Computed values

* amorphous In-Zn-O with In:Zn = 5:1, In atom (bonded to 5 O; to 6 O without the defect; 2.46 Å from the defect) at an O vacancy (charge +2; the missing O was bonded to 2 In and 1 Zn; nearest metals Zn at 2.1 Å, In at 2.5 Å, In at 2.5 Å, Zn at 2.6 Å and In at 3.4 Å): HSE06 on r2SCAN geometries (remark: such values missed their lab check, which had only other elements; a learned potential made the glass; the sign means little, as η is near 1) ¹¹⁵In C_Q -252 MHz